DFT results

HISS predicts that AgPtB (P6̄m2) (SL with (m, n) = (2, 2)) has a calculated bandgap energy of 0.00 eV.
PET-MAD-S 1.6 (machine-learned potential) gives Zr₂WGe₂ (P4/mbm) an E_f of -0.63 eV atom⁻¹.
r2SCAN predicts that SrCaAg2AsP (P-3m1) (2 + 2 superlattice) has a mean atomic volume of 22.8 Å³ per atom.
PBEsol predicts that Ta₂RhAuCo₂Cd₂ (P4̄m2) (SL with (m, n) = (1, 1)) has a calculated bandgap energy of 0.00 eV.
SCAN gives Y₂InGaC₂O₂ (P3m1) (SL with (m, n) = (1, 1)) (remark: doubtful) an electron effective mass of 0.65 m_0.
r2SCAN predicts that LaYTa₂O₈ (Cm) (SL with (m, n) = (1, 1)) has an E_f of -3.53 eV atom⁻¹.
HSE06 gives TmAl3 (Pm-3m) a near-Fermi-level density of states (DOS, window half-width ≈ 0.4 eV) of 0.565 states/eV per atom, a spin polarisation near the Fermi level of -55.23 % and a maximum atom-resolved spin moment of 1.130 Bohr magnetons.
TM predicts that GeAsSe (C2/m) has a harmonic average of the effective mass of holes over crystal directions of 0.410 m_0.